Q: What does ωB97M-V without VV10//ωB97X-D3(BJ) give for gaseous NHCl2 (name: dichloroamine)?
A: The dipole moment is 1.35 D and the mean static electronic polarizability is 6.18 Å³.

Task: estimate the TASK on r2SCAN+rVV10 geometries result for ferroelectric t-PbTiO<sub>3</sub>(001) (P4mm) between (001)-oriented platinum plates with no voltage across them (17 cation planes thick, ending in TiO2, fcc Pt strained to fit the film, abrupt single-domain model, with Zr in place of all the outermost cations at its top interface, at the top electrode) (remark: the same calculation in r2SCAN+rVV10 missed its lab check; a band edge is near the Fermi level in r2SCAN+rVV10, so carriers may spill into the film; includes any change in the interface's bonding).
Answer: change in the electron barrier on polarization switching (pointing away from the electrode minus toward it) -1.38 eV

Q: What does PBE0-D3(BJ) give for the gas-phase reaction Sb(OiPr)3 + H2O → Sb(OH)(OiPr)2 + iPrOH (remark: not checked against measurements)?
A: The reaction enthalpy at 298 K is 1.7 kJ/mol and the reaction entropy at 298 K and 1 bar is 38 J/(mol K).

Q: What does r2SCAN+rVV10 give for pseudomorphic Rh on Pd(100) (3 monolayers) (remark: the program warned about an electronic state; the slab's magnetism may be an artefact)?
A: The work function is 5.06 eV, the shortest distance from the first layer to substrate Pd is 2.73 Å, the Bader charge per atom of the first layer is 0.03 e, the magnitude of the top layer's Hirshfeld spin moment per atom is 0.37 μB and the top layer's d-band centre relative to the Fermi level is -1.68 eV.

Task: estimate the ωB97M-V//ωB97X-D3(BJ) result for the gas-phase dissociative electron attachment e⁻ + SiH3(SMe) → SiH2(SMe)⁻ + H (remark: not checked against measurements).
Answer: thermochemical threshold energy at 0 K 2.08 eV

Task: estimate the DFT-r2SCAN result for a Ga atom (bonded to 4 O at 1.81 to 1.93 Å) in amorphous In-Ga-Zn oxide (In:Ga:Zn = 1:3:2) (defect-free, quenched sample 3) (remark: such values missed their lab check; a learned potential made the glass).
Answer: quadrupole coupling C_Q of ⁷¹Ga 20.5 MHz and field-gradient asymmetry η 0.56

Q: What does dielectric-dependent range-separated hybrid r2SCAN give for O adatom on free-standing monolayer GaSe (remark: the same atoms are lower as another defect; a charge is only barely stable; such values missed their lab check)?
A: The transition level above valence band (0/-1) is 3.55 eV, the transition level below conduction band (0/-1) is 0.19 eV, the transition level relative to the vacuum level (0/-1) is -3.25 eV, the transition level above valence band (-1/-2) is 3.61 eV, the transition level below conduction band (-1/-2) is 0.13 eV and the transition level relative to the vacuum level (-1/-2) is -3.18 eV.

Q: What does PBEsol (partly with r2SCAN force constants) + T-matrix and Boltzmann transport give for B on Si's site in β-Si3N4 in P63/m (charge -1, no free-carrier scattering, 1e20 defects/cm³, averaged over directions) (remark: the same calculation in r2SCAN missed its lab check on dopants that give free carriers; this method makes the pure crystal's conductivity far too high)?
A: The lattice thermal conductivity at 300 K (with only the defect's mass change) is 147 W/(m K).

Q: What does HSE06 (partly with r2SCAN force constants) + T-matrix and Boltzmann transport give for a substitutional Mo impurity (Mo<sub>C</sub>) in cubic diamond (carbon) (neutral defect with 2 unpaired electrons, concentration 1 × 10²⁰ cm⁻³) (remark: the same calculation in r2SCAN missed its lab check; leaves out scattering by the defect's spin or reorientation; from a small supercell, whose images affect the defect strongly)?
A: The lattice thermal conductivity at 300 K (with only the defect's mass change) is 599 W/(m K) and the lattice thermal conductivity at 300 K (with only the defect's force-constant change) is 755 W/(m K).

Task: estimate the r2SCAN+rVV10 on rescaled rev-vdW-DF2 geometries result for Al-substituted hexagonal MoSi<sub>2</sub>(10-11) (one Mo site, 1.2 Å below the Si-terminated surface) (relaxed Al position: off-site) (remark: the same calculation in rev-vdW-DF2 missed its lab check on pure metals).
Answer: substitution energy (Al taken from solid Al, Mo returned to solid Mo) 1.73 eV and segregation energy (from the like site 4.6 Å deep, negative if this site is favored) -1.37 eV

Task: estimate the r2SCAN+rVV10 result for the reaction Ga* + F* + Hhfac(g) → Ga(hfac)* + HF(g) at a top Ga atom (originally bonded to 3 F and 2 O) on fluorine-passivated β-Ga<sub>2</sub>O<sub>3</sub>(010) with 11.6 fluorine atoms per nm² (periodic surface cell, 1.37 nm² in area) (remark: not checked against measurements; a state may be metastable; the surface is metastable, as it has a lower form).
Answer: reaction energy of the ligand's uptake -0.73 eV

Q: What does r2SCAN ΔSCF give for an In atom (with a share of the trapped electrons; neighbours O at 2.13, 2.15, 2.25 and 2.33 Å; nearest metal In at 2.96 Å; 1.65 Å from the defect) at an O vacancy (charge 0; the missing O was bonded to 3 In; nearest metals In at 1.7 Å, In at 1.9 Å, In at 2.0 Å, Zn at 3.1 Å and Zn at 3.4 Å) in amorphous InGaZnO4 of low density (4.75 g/cm³) (remark: not checked against measurements; a learned potential made the glass)?
A: The core-level In 3d binding-energy shift (relative to its element's mean in the defect-free film) is -0.58 eV.

Task: estimate the DFT-r2SCAN result for Sn-doped, O-deficient polar orthorhombic Pca2_1 HfO<sub>2</sub> with Sn on 3.12% of cation sites and uncompensated vacancies on 1.56% of O sites (cell and ions relaxed to zero stress, single Hf<sub>31</sub>SnO<sub>63</sub> SQS cell, single-domain state, 1 along the long axis, 3 along P measured from the fluorite phase) (remark: not checked against measurements).
Answer: elastic constant C11 366 GPa, elastic constant C22 391 GPa, elastic constant C33 391 GPa, elastic constant C23 125 GPa, elastic constant C13 101 GPa and elastic constant C12 133 GPa

Task: estimate the r2SCAN ΔSCF on r2SCAN+rVV10 geometries result for a C atom (in a molecule with no bond to the surface; bonded to 3 H and C; one of 2 alike) of intact adsorbed iPrOH on hydroxylated α-Al2O3(0001), with 15.3 bridging OH per nm² (coverage 0.73 per nm²).
Answer: core-level C 1s binding energy (from the vacuum level of the adsorbate-free surface, calibrated to one measured line) 289.60 eV

Q: What does transition-state theory on HSE06-D3(BJ)//r2SCAN+rVV10 give for the reaction O-[C6H11]* + Hf(NMe2)4 → O-Hf(NMe2)3* + [C6H11]NMe2 (Hf(NMe2)4 = tetrakis(dimethylamido)hafnium) at a full inhibitor layer of 3-hexyne (bound by hexyne + H* → C6H11*; 2.7 per nm²) on amorphous TiO2 with 4.1 OH per nm² (1.46 nm² cell, gas at 10 Pa) (remark: not checked against measurements; one patch of a glass that a learned potential made; with estimated vibrations)?
A: The log10 of the net rate per site in s⁻¹, ignoring competing reactions (150 °C) is -11.4, the log10 of the net rate per site in s⁻¹, ignoring competing reactions (250 °C) is -10.4 and the log10 of the net rate per site in s⁻¹, ignoring competing reactions (350 °C) is -9.8.

Task: estimate the r2SCAN ΔSCF on r2SCAN+rVV10 geometries result for a B atom (bonded to 3 Cl, and to Si of the surface) of intact adsorbed BCl3 on bare NiSi (010) substrate (Pnma axes, b < a, c) (areal coverage of 0.89 per square nanometer) (remark: its lab check passed, but had no case like this; the thin slab distorts; the surface is metastable, as it has a lower form; at best metastable, as a reacted form is lower).
Answer: core-level B 1s binding energy (from the Fermi level, calibrated to one measured line) 191.28 eV

Q: What does PBE0-D3(BJ)//ωB97X-D3(BJ) give for the gas-phase EI fragmentation pathway HfF<sub>4</sub>(PH<sub>3</sub>) + e⁻ → HfF<sub>3</sub>(PH<sub>3</sub>) + F⁺ + 2e⁻ (remark: not checked against measurements)?
A: The thermochemical threshold energy at 0 K is 24.20 eV.

Task: estimate the LC-ωPBE-D3(BJ)/SMD//B3LYP-D4 result for OH⁻-induced splitting of InF<sub>2</sub>(H<sub>2</sub>O)-OIn(OH)<sub>2</sub>(H<sub>2</sub>O) (In<sub>2</sub>O<sub>3</sub> model cluster) at its In–O bond under aqueous conditions (3 additional explicit water molecules, 1 M etchant, hydrolysis) (remark: this method missed its lab check; the change with temperature is unreliable; the metal has fewer neighbors than in many solids, so may react far more easily than its film; the metal may hold too few waters; ωB97M-V's barriers on metals are below measured ones; forms with a further bridge, which can be much lower, were left out).
Answer: log10 of the Eyring rate per bond in s⁻¹ (80 °C, 1 mol/L of etchant) 6.7

Task: estimate the r2SCAN-D4/SMD//B3LYP-D4 result for the aqueous cleavage of the Si-N bond of Si(OH)3-NHSiF3 (a cluster model of silicon nitride) by HF2⁻ (3 further explicit waters, etchant at 1 mol/L, associative path) (remark: this method missed its lab check).
Answer: Gibbs energy of the reactant complex relative to the separated reactants (25 °C) -3.9 kJ/mol, Gibbs energy of the first transition state relative to the separated reactants (Si-F forms and H transfer, 25 °C) 68.5 kJ/mol, Gibbs energy of the first intermediate relative to the separated reactants (adduct, 25 °C) 4.1 kJ/mol, Gibbs energy of the second transition state relative to the separated reactants (2 H transfers, 25 °C) 11.8 kJ/mol, Gibbs energy of the second intermediate relative to the separated reactants (adduct, 25 °C) 3.2 kJ/mol and Gibbs energy of the third transition state relative to the separated reactants (2 H transfers, 25 °C) 31.4 kJ/mol

Task: estimate the DFT-r2SCAN result for Al on Zr's site next to interstitial H in monoclinic ZrO2 in P21/c (charge -2, C1 symmetry, local vibrational mode: the highest of 3).
Answer: isotope shift of the harmonic wavenumber (D in place of the defect's H) -420.0 cm-1 and harmonic H/D wavenumber ratio (D in place of the defect's H) 1.394

Task: estimate the ωB97M-V//PBE0-D3(BJ) result for the gas-phase reaction Ir(C5Me5)(CO)2 + H2 → IrH(CO)2 + C5Me5H (remark: not checked against measurements; the saddle lies below the separated products; oxidative addition wasn't searched).
Answer: activation enthalpy at 298 K (one step, from separated reactants) 166.5 kJ/mol, Gibbs energy of activation at 298 K and 1 bar (one step, from separated reactants) 198 kJ/mol, Gibbs energy of activation at 500 K and 1 bar (one step, from separated reactants) 223 kJ/mol and Gibbs energy of activation at 700 K and 1 bar (one step, from separated reactants) 249 kJ/mol

Task: estimate the LAK result for Ca<sub>2</sub>MgPt<sub>2</sub> in No. 71 (remark: not checked against measurements).
Answer: product ρλ of resistivity and mean free path (constant mean free path, along a) 13.0 ×10⁻¹⁶ Ω m², product ρλ of resistivity and mean free path (constant mean free path, along b) 13.0 ×10⁻¹⁶ Ω m², product ρλ of resistivity and mean free path (constant mean free path, along c) 20.0 ×10⁻¹⁶ Ω m² and product ρλ of resistivity and mean free path (constant mean free path, averaged over directions) 14.8 ×10⁻¹⁶ Ω m²

Task: estimate the DFT-r2SCAN result for an In atom (bonded to 5 O and 1 H; to 6 O without the defect; 2.37 Å from the defect) at an O vacancy holding one H (charge +1; as H on metal; the missing O was bonded to 4 In; nearest metals In at 2.2 Å, In at 2.3 Å, In at 2.4 Å, In at 2.5 Å and In at 3.7 Å) in amorphous InGaO_x (In/Ga = 1/1) (remark: such values missed their lab check, which had only other elements; a learned potential made the glass).
Answer: quadrupole coupling C_Q of ¹¹⁵In 284 MHz and field-gradient asymmetry η 0.52

Task: estimate the DFT-r2SCAN result for an interstitial H atom near the interface of Al<sub>2</sub>O<sub>3</sub> with Al<sub>0.25</sub>Ga<sub>0.75</sub>N(0001) (5.0 Å into the amorphous Al2O3 from interface 1, the Ga face, (0001), of Al0.25Ga0.75N against Al2O3, bonded to 1 O at charge +1, bonded to 2 Al at charge -1, Fermi level at the VBM of Al0.25Ga0.75N, against H2 molecules) (remark: one site in one model; not checked against measurements).
Answer: formation energy (charge +1) -1.88 eV

Q: What does scalar-relativistic r2SCAN give for a neutral O atom interacting with a neutral Ar atom in vacuum (lowest-lying state found, taken as positive with the positive pole at Ar)?
A: The dipole moment (0.8 Å apart) is -2.49 D, the dipole moment (0.9 Å apart) is -1.39 D, the dipole moment (1 Å apart) is -0.25 D, the dipole moment (1.1 Å apart) is 0.77 D, the dipole moment (1.2 Å apart) is 1.59 D and the dipole moment (1.3 Å apart) is 2.20 D.

Task: estimate the scalar-relativistic LDA result for an isolated pair of neutral Ni and Zr atoms (lowest electronic state found, head-on collision, by centre-of-mass energy) (remark: not checked against measurements).
Answer: distance of closest approach (at 1000 eV) 0.598 Å and distance of closest approach (at 3000 eV) 0.4179 Å

Task: estimate the ωB97X-D3(BJ) result for the homogeneous gas-phase protolytic reaction between RhCl(CO)<sub>2</sub> and CH<sub>3</sub>OH producing Rh(CH<sub>3</sub>O)(CO)<sub>2</sub> and HCl.
Answer: Rh-O distance (new bond in the first product) 1.88 Å, Rh-O Mayer bond order (new bond in the first product) 0.69, Hirshfeld charge on the Rh in the first product 0.31 e, H-Cl distance (new bond in the second product) 1.28 Å and H-Cl Mayer bond order (new bond in the second product) 0.99

Q: What does LAK on r2SCAN geometries give for an O atom (neighbours Zn at 1.92 Å (which has 4 O), In at 2.05 Å (5 O), In at 2.09 Å (5 O); 3.07 Å from the defect) at an O vacancy (charge +1; the missing O was bonded to 2 In, 1 Ga and 1 Zn; nearest metals Zn at 2.1 Å, In at 2.2 Å, In at 2.3 Å, Ga at 2.5 Å and In at 3.3 Å) in non-crystalline In–Ga–Zn oxide with [In]:[Ga]:[Zn] = 1:2:1 (remark: not checked against measurements; a learned potential made the glass; this form is never the stable one in HSE06)?
A: The isotropic ¹⁷O hyperfine coupling is -39.2 MHz, the principal ¹⁷O hyperfine value (smallest in size) is -31.8 MHz, the principal ¹⁷O hyperfine value (middle in size) is -32.2 MHz and the principal ¹⁷O hyperfine value (largest in size) is -53.5 MHz.

Q: What does LAK + Boltzmann transport with a constant mean free path give for LaMgCu2 in P63/mmc (r2SCAN structure) (remark: the same calculation in r2SCAN missed its lab check; so anisotropic that a polycrystal's value can lie far from the mean)?
A: The ordinary weak-field Hall coefficient at 295 K (negative if electron-like) (field along a) is 2.18 ×10⁻¹⁰ m³/C, the ordinary weak-field Hall coefficient at 295 K (negative if electron-like) (field along c) is 0.015 ×10⁻¹⁰ m³/C and the ordinary weak-field Hall coefficient at 295 K (negative if electron-like) (averaged over directions) is 1.46 ×10⁻¹⁰ m³/C.

Task: estimate the DFT-r2SCAN result for Al<sub>3</sub>Sc (L12, Cu3Au structure type), Σ5 (310)[001] symmetric tilt GB, W on Sc site (on a Sc site at a distance of 0.4 Å from the grain boundary plane, 1 solute atom per 1.06 nm² of boundary) (remark: not checked against measurements).
Answer: segregation energy from a substitutional site in bulk Al3Sc (negative if bound) -0.07 eV

Task: estimate the transition-state theory on r2SCAN+rVV10 result for the reaction S-S + HF → S-F + H-S of one molecule with one S-S bond in amorphous-phase GeS<sub>2</sub> (at one 2.06 Å bond picked for a low transition state, with the attacked S bonded to 2 S, and the leaving S to 1 S and 1 Ge at an angle of 96° to the bond) (remark: not checked against measurements; a learned potential made the glass; other bonds change too; no tunnelling or back reaction).
Answer: log10 of the prefactor in s⁻¹ (including the zero-point term, 25 °C) 12.4, log10 of the rate constant in s⁻¹ (once the molecule is beside the bond, 400 °C) -4.4, log10 of the rate per bond in s⁻¹ (in equilibrium with the gas at 1 bar, 400 °C) -8.0, log10 of the prefactor in s⁻¹ (including the zero-point term, 400 °C) 11.8, log10 of the rate constant in s⁻¹ (once the molecule is beside the bond, 900 °C) 2.3 and log10 of the rate per bond in s⁻¹ (in equilibrium with the gas at 1 bar, 900 °C) -2.1

Q: What does RPBE//rev-vdW-DF2 give for MoO(OH)Cl2 adsorbed on Mo/N-terminated β-Mo2N(001) (remark: the same calculation in rev-vdW-DF2 missed its lab check)?
A: The formation energy (against Mo(s), HCl(g), H2O(g) and H2(g)) is -4.05 eV.